Simulation summary

When lutetium on the yttrium site (LuY) in CrB-type YSi (Cmcm, no. 63) (1/16 substitution) is calculated with DFT (r2SCAN), the density of states within about 0.4 eV of the Fermi level is 0.485 states/eV per atom.

We ran DFT (LDA) on rhodium on the niobium site (RhNb) in NbO (Pm3̄m, no. 221) (with 8.33% rhodium) and found that its density of states within about 0.4 eV of the Fermi level is 0.490 states/eV per atom, its net spin moment of the cell is 0.000 μB and its largest spin moment on one atom is 0.000 μB.

When the neutral titanium vacancy (VTi) (12-fold site) in Ti₄N (Pm3̄m, no. 221) (35-atom simulation cell) is calculated with hybrid DFT (HSE06), the density of states within about 0.4 eV of the Fermi level is 0.650 states/eV per atom.

When CaNbSi₂O₇ (C2, no. 5) is calculated with r²SCAN+D3(BJ)-ATM, the density of states within about 0.4 eV of the Fermi level is 0.469 states/eV per atom.

We ran hybrid DFT (HSE06) on palladium on the ruthenium site (PdRu) in Ta₅Ru (P4/mmm, no. 123) (1/4 substitution) and found that its density of states within about 0.4 eV of the Fermi level is 0.629 states/eV per atom.

We ran DFT (PBEsol) on manganese on the copper site (MnCu) in Hf₄Ir₃Cu (Pmm2, no. 25) (1/4 substitution) and found that its density of states within about 0.4 eV of the Fermi level is 0.659 states/eV per atom.

When Ru₂CoNi₂Al₅ (P4mm, no. 99) is calculated with DFT (LDA), the density of states within about 0.4 eV of the Fermi level is 0.440 states/eV per atom.

We ran rev-vdW-DF2 on niobium on the zirconium site (NbZr) in AlB2-type ZrB₂ (1/8 substitution) and found that its density of states within about 0.4 eV of the Fermi level is 0.150 states/eV per atom.

We ran r²SCAN-L on neutral aluminum on the iridium site (AlIr) in MgIrRhAl (F4̄3m, no. 216) (32-atom simulation cell) and found that its density of states within about 0.4 eV of the Fermi level is 0.229 states/eV per atom.

When the neutral oxygen vacancy (VO) in PbPdO₂ (Imma, no. 74) (32-atom simulation cell) is calculated with DFT (r2SCAN) (remark: doubtful: the average over energy may be far from the value at the Fermi level itself, and can even change the other way), the density of states within about 0.4 eV of the Fermi level is 0.097 states/eV per atom.

We ran TASK on palladium on the platinum site (PdPt) (11-fold site) in HfPt₅Al (P4/mmm, no. 123) (1/20 substitution) and found that its density of states within about 0.4 eV of the Fermi level is 0.302 states/eV per atom.

We ran r²SCAN+SOC on copper on the gallium site (CuGa) in Ba₃Ga₂Al₃ (P6₃/mmc, no. 194) (1/8 substitution) and found that its density of states within about 0.4 eV of the Fermi level is 0.413 states/eV per atom.

When Sn₂GeTe₄ (P1̄, no. 2) is calculated with hybrid DFT (HSE06), the density of states within about 0.4 eV of the Fermi level is 0.318 states/eV per atom.

When MnPd₁₀ (C2/m, no. 12) is calculated with hybrid DFT (HSE06), the density of states within about 0.4 eV of the Fermi level is 0.573 states/eV per atom, the spin polarisation near the Fermi level is -61.20 % and the largest spin moment on one atom is 4.427 μB.

When germanium on the indium site (GeIn) in TiCu₉In₂ (R3̄m, no. 166) (1/8 substitution) is calculated with HISS, the density of states within about 0.4 eV of the Fermi level is 0.342 states/eV per atom.

When oxygen on the nitrogen site (ON) in Ba₂RuZnN (P4/mmm, no. 123) (1/6 substitution) is calculated with DFT (PBEsol), the density of states within about 0.4 eV of the Fermi level is 0.523 states/eV per atom.

We ran vdW-DF-cx on TiPt2Se3Te3 (P3m1) and found that its density of states within about 0.4 eV of the Fermi level is 0.488 states/eV per atom, its spin polarisation near the Fermi level is 24.12 % and its largest spin moment on one atom is 0.366 μB.

When Zn substituting for Ga (4-fold site) in Y2Ir4NiGa3 (C222) (1 in 9) is calculated with HISS, the density of states within about 0.4 eV of the Fermi level is 0.382 states/eV per atom.

We ran hybrid DFT (HSE06) on indium on the mercury site (InHg) in Cu₂HgSnSTe₃ (Cm, no. 8) (1/4 substitution) and found that its density of states within about 0.4 eV of the Fermi level is 0.158 states/eV per atom.

When a neutral Rh-on-Ga antisite (site 3 of 3) in Ca2Rh3NiGa4 (P-4m2) (30-atom cell) is calculated with hybrid DFT (HSE06), the density of states within about 0.4 eV of the Fermi level is 0.360 states/eV per atom.

We ran DFT (r2SCAN) on the neutral magnesium vacancy (VMg) (next to 2 Cu and 10 Mg) in Mg₁₄NbCu (P6̄m2, no. 187) (48-atom simulation cell) and found that its density of states within about 0.4 eV of the Fermi level is 0.411 states/eV per atom.

When Ca₄Pd₂Au (R3̄m, no. 166) is calculated with r²SCAN+SOC, the density of states within about 0.4 eV of the Fermi level is 0.485 states/eV per atom.

We ran DFT (PBEsol) on C substituting for N in HfZrN2 (P-6m2) (12.5% C) and found that its density of states within about 0.4 eV of the Fermi level is 0.246 states/eV per atom.

We ran rVV10 on Nb₁₂Cu₃Pb (Fm3̄, no. 202) and found that its density of states within about 0.4 eV of the Fermi level is 1.277 states/eV per atom and its energy of mixing from Nb3Cu and Nb3Pb in the Pm-3n structure is 30.63 meV/atom.